DFT results

Th₂Ta₆O₁₉ (space group P6₃/mcm, #193)
functional: r²SCAN
average Bader volume of Th: 17.4 Å³
average Bader volume of Ta: 9.0 Å³
average Bader volume of O: 13.7 Å³

Hf₃MoZn₂ (space group Cmmm, #65)
functional: r²SCAN
formation energy from the elements: -0.22 eV per atom

Ba5Ga2 (space group Ibam)
functional: r²SCAN
mean atoms-in-molecules (AIM) charge on Ba: 0.87 e
mean atoms-in-molecules (AIM) charge on Ga: -2.18 e

ordered Hf₀.₅Ti₀.₅CoCuAl (space group P4̄m2, #115)
functional: r²SCAN
magnitude of e²qQ/h at the Ti site: 3.72 MHz
highest pure quadrupole resonance frequency of titanium: 0.796 MHz
main component V_zz of the EFG tensor at Co: -0.82 ×10²¹ V/m²
(V_xx − V_yy)/V_zz at the Co site: 0.22
magnitude of e²qQ/h at the Co site: 8.30 MHz
highest pure quadrupole resonance frequency of cobalt: 1.77 MHz

ordered Hg₀.₂₅Cd₀.₇₅Te (space group I4̄2m, #121)
functional: r2SCAN+rVV10
Pugh's ratio B/G: 3.17
longitudinal speed of sound: 3.11 km/s
shear sound velocity: 1.47 km/s
average acoustic velocity: 1.65 km/s
Θ_D: 151 K
theoretical minimum κ_L: 0.32 W m⁻¹ K⁻¹

La₃SbO₇ (space group Cmcm, #63)
functional: r²SCAN
shear modulus: 71.6 GPa
modulus of elasticity: 185 GPa
Poisson's ratio: 0.29
mass per unit volume: 6.41 g/cm^3
bulk modulus (K): 145 GPa
universal elastic anisotropy index: 0.11

Ca6Zn2O (space group P21/c)
functional: r²SCAN
resistivity–mean free path product along the worst axis: 34.3 ×10⁻¹⁶ Ω m²
spin polarization of the current: 10 %

cubic lead zirconium oxide (space group Pm3̄m, #221)
functional: r2SCAN shifted to the HSE06 gap+SOC
zero-frequency electronic refractive index: 2.46
electronic part of the relative permittivity (ε_el): 6.07
n at 589 nm: 2.60
Abbe number: 13
E_onset (direct absorption, α = 1/μm): 3.09 eV
computed E_onset − E_g: 0.00 eV
expt.: PbZrO3 (Pbam): refractive index 2.18 (at 589 nm, middle principal value), electronic permittivity 4.8

Gd16Ir4In4O (space group F-43m)
functional: r²SCAN
shear modulus: 30.7 GPa
modulus of elasticity: 80.3 GPa
Poisson's ratio: 0.31
mass per unit volume: 9.65 g/cm^3
bulk modulus (K): 68.8 GPa
universal elastic anisotropy index: 0.01

Ca₄IrAu (space group C2/c, #15)
functional: r²SCAN
mean atoms-in-molecules (AIM) charge on Ca: 1.21 e
mean atoms-in-molecules (AIM) charge on Ir: -2.41 e
mean atoms-in-molecules (AIM) charge on Au: -2.43 e

Zr2TiPd4P4 (space group Pm)
functional: r²SCAN
solar absorptance α_s (opaque): 48 %
daylight transmission at 10 nm thickness: 23 %
width of the photon-energy range with hyperbolic dispersion: 0.00 eV
mean ε2 over 800–2500 nm (interband only, no Drude term): 27

MnAu₃Ga (space group Cmcm, #63)
functional: r²SCAN
cell volume per atom: 16.7 Å^3/atom

Cu3O2Cl2 (space group P-1)
functional: r2SCAN+rVV10
cell volume per atom: 14.7 Å^3/atom

Bi₂Te₂S (space group P2₁/m, #11)
functional: r2SCAN+rVV10
bulk modulus (K): 34.0 GPa

Hf₆BBi₂ (space group P6̄2m, #189)
functional: r²SCAN
main component V_zz of the EFG tensor at B: -0.95 ×10²¹ V/m²
(V_xx − V_yy)/V_zz at the B site: 0.00
magnitude of e²qQ/h at the B site: 0.932 MHz
highest pure quadrupole resonance frequency of boron: 0.466 MHz
main component V_zz of the EFG tensor at Bi: -3.51 ×10²¹ V/m²
(V_xx − V_yy)/V_zz at the Bi site: 0.00

La₂Rh₄Sn₃Sb (space group P4̄m2, #115)
functional: r²SCAN
magnitude of e²qQ/h at the Sb site: 173 MHz
highest pure quadrupole resonance frequency of antimony: 51.9 MHz

La₂PtAuGe₄ (space group Amm2, #38)
functional: r²SCAN
abs. cross section per particle volume (small sphere in water, 400–700 nm): 16 μm²/μm³
abs. cross section per particle volume (small sphere in water, 700–1350 nm): 5.6 μm²/μm³

LuCm₃V₄O₁₆ (space group C222, #21)
functional: r²SCAN
formation energy from the elements: -3.19 eV per atom

BiPd₃O₆ (space group Cmmm, #65)
functional: r²SCAN
reflectance (λ = 450 nm): 36 %
reflectance (λ = 550 nm): 37 %
reflectance (λ = 633 nm): 36 %
reflectance (λ = 650 nm): 38 %

Sr₄PdO₆ (space group R3̄c, #167)
functional: GW (G₀W₀@r2SCAN)
computed minimum vertical gap between the valence and conduction bands: 3.71 eV
quasiparticle residue at the top of the valence band: 0.74
Z(CBM): 0.76
computed band gap in the presence of spin-orbit coupling: 3.71 eV
computed E_g^dir (with SOC): 3.71 eV

Mg4In2Bi (space group Cmcm)
functional: r²SCAN
Mg–In nearest-neighbor distance: 2.94 Å
Mg–Bi nearest-neighbor distance: 3.06 Å

La₃Re₂O₁₀ (space group C2/m, #12)
functional: r²SCAN
average Bader volume of La: 17.9 Å³
average Bader volume of Re: 9.4 Å³
average Bader volume of O: 12.8 Å³

(NH₃)₂·H₂O (space group P2₁/c, #14)
functional: r2SCAN+rVV10
energy above the convex hull: 0.0 meV per atom
cohesive energy: 3.39 eV per atom
mass per unit volume: 1.05 g/cm^3

ordered La₂ZnGa₀.₅Al₀.₅ (space group R3̄m, #166)
functional: r²SCAN
single-crystal elastic constant C11: 92.2 GPa
single-crystal elastic constant C12: 33.5 GPa
single-crystal elastic constant C13: 25.9 GPa
single-crystal elastic constant C33: 98.7 GPa
single-crystal elastic constant C44: 23.3 GPa
single-crystal elastic constant C14: -8.7 GPa

YIr2Ga5 (space group Immm)
functional: r²SCAN
unscreened plasma frequency: 4.50 eV
square root of the mean-square Fermi velocity: 5.87 ×10⁵ m/s
figure of merit ρ_0λ: 15.9 ×10⁻¹⁶ Ω m²
smallest intraband plasma frequency: 4.05 eV
largest principal value of ω_p: 4.99 eV
ρλ along the most favorable axis: 13.1 ×10⁻¹⁶ Ω m²

C6H10N2O4 (space group Ibam)
functional: r2SCAN+rVV10
N 2p PDOS per atom integrated over occupied states: 4.2
N 2p-band center vs. VBM (occupied states): -8.02 eV

ordered Hf₀.₅Ti₀.₅IrSb (space group Pm, #6)
functional: r²SCAN
CBM effective mass: 0.80 m0

YFeGe2O7 (space group C2/m)
functional: r2SCAN+U shifted to the HSE06 gap
refractive index at 589 nm at 56° to the c axis: 1.89
refractive index along the b axis at 589 nm: 1.91
index of refraction at 589 nm along a principal axis tilted 28° from a: 1.95

La₂MgSn (space group Fm3̄m, #225)
functional: r²SCAN
mean atoms-in-molecules (AIM) charge on La: 1.00 e
mean atoms-in-molecules (AIM) charge on Mg: -0.12 e
mean atoms-in-molecules (AIM) charge on Sn: -1.87 e

Ti₃Rh (space group Pm3̄n, #223)
functional: r²SCAN
average Bader volume of Ti: 12.4 Å³
average Bader volume of Rh: 25.8 Å³

ordered Mg₀.₅Cd₀.₅Te (space group P4̄m2, #115)
functional: r2SCAN+rVV10
conduction-band effective mass parallel to the ab plane: 0.16 m0
electron effective mass along the c axis: 0.18 m0

C₁₆H₁₅BrN₂O₂ (space group Cc, #9)
functional: r2SCAN+rVV10
CBM effective mass: 2.00 m0